DFT results

Rb₂HI (space group P4/mmm), under 1 GPa pressure
functional: DFT-PBE
mh* (harmonic average over directions): 0.828 m₀

Na2GeO3 (space group Cmc21), +2.25% biaxial strain in the (001) plane
functional: r2SCAN+D3(BJ)
mh* (harmonic average over directions): 3.346 m₀